Task: estimate the PBEsol + Boltzmann transport with a constant mean free path result for NiTe (nickel(II) telluride) in R-3m (r2SCAN structure) (remark: not checked against measurements; without dispersion, so weakly bound layers or chains may lie too far apart).
Answer: transverse orbital magnetoresistance Δρ/ρ (averaged over three axes, with field times mean free path at 100 T nm) 0.57 %, transverse orbital magnetoresistance Δρ/ρ (averaged over three axes, with field times mean free path at 1000 T nm) 20 %, longitudinal orbital magnetoresistance Δρ/ρ (averaged over three axes, with field times mean free path at 100 T nm) 0.23 % and longitudinal orbital magnetoresistance Δρ/ρ (averaged over three axes, with field times mean free path at 1000 T nm) 7.9 %

Q: What does transition-state theory on optB88-vdW//r2SCAN+rVV10 give for the reaction CCTBA → Co2(CO)5(C6H10)* + CO* (CCTBA = dicobalt hexacarbonyl tert-butylacetylene) on bare Ru(0001) surface (1.01 nm² cell, gas at 10 Pa) (remark: r2SCAN+rVV10 missed its lab check on sticking probabilities; a lower path may exist; other bonds change too; the adsorbed molecule has a nearly broken bond; the product can fall back, so it assumes a further step that takes 1 s; with estimated vibrations)?
A: The log10 of the net rate per site in s⁻¹, ignoring competing reactions (150 °C) is 4.1, the log10 of the net rate per site in s⁻¹, ignoring competing reactions (250 °C) is 4.1, the log10 of the net rate per site in s⁻¹, ignoring competing reactions (350 °C) is 4.0 and the log10 of the net rate per site in s⁻¹, ignoring competing reactions (450 °C) is 3.8.

Task: estimate the PBEsol result for the band of the wag of NH2 bonded to Mo (mixed with the Mo-N stretch of NH2 bonded to Mo; one mode per cell) at the reacting site after the step N-MoCl4* + NH3 → N-MoCl3(NH2)* + HCl (earlier: MoCl5 binds at N-H and loses Cl as HCl; one surface proton had also moved) on (0001) surface of β-Si3N4 bearing 6.0 NH2 and 6.0 NH per square nanometer (1.5 nm² cell) (remark: such values missed their lab check in r2SCAN+rVV10; the product may have lower forms; less sure, as it couples to atoms that were held).
Answer: harmonic wavenumber 503 cm-1

Q: What does transition-state theory on PBE0-D3(BJ) give for the gas-phase reaction Ta(NEt2)5 + HF → TaF(NEt2)4 + HNEt2 (remark: not checked against measurements; the barrier from the reactants' complex may be much higher)?
A: The log10 of the rate per molecule in s⁻¹ under 100 Pa of the co-reactant (200 °C) is 2.0, the log10 of the rate per molecule in s⁻¹ under 100 Pa of the co-reactant (300 °C) is 2.1 and the log10 of the rate per molecule in s⁻¹ under 100 Pa of the co-reactant (400 °C) is 2.1.

Task: estimate the scalar-relativistic PBE0 result for an isolated neutral Ne–V atom pair (lowest electronic state found, relative to the separate atoms) (remark: not checked against measurements).
Answer: interaction energy (0.4 Å apart) 1000.8 eV, interaction energy (0.45 Å apart) 712.5 eV, interaction energy (0.5 Å apart) 511.2 eV, interaction energy (0.6 Å apart) 278.0 eV, interaction energy (0.7 Å apart) 164.1 eV and interaction energy (0.8 Å apart) 104.2 eV

Q: What does optB88-vdW//rev-vdW-DF2 give for AlCl3* + CoCl2* -> AlCl4* + CoCl* on Al/Co-terminated CoAl (110) (remark: the same calculation in rev-vdW-DF2 missed its lab check; only an estimate, as no saddle converged)?
A: The activation barrier from the separately adsorbed reactants is 1.10 eV.

Q: What does optB88-vdW//rev-vdW-DF2 give for CH3OH* → CH2OH* + H* on the Al-terminated θ-CuAl2(001) surface (remark: not checked against measurements)?
A: The reaction energy (each species adsorbed separately) is 0.21 eV.

Task: estimate the RPBE result for the Al adatom on Al-terminated D022 Al3Nb(103) (ideal cut, lowest-energy termination) (remark: not checked against measurements; uses lower magnetic states in which it wasn't relaxed; this ideal face wouldn't be stable in equilibrium).
Answer: effective formation energy (against the bulk, stoichiometric crystal at 300 °C) 0.06 eV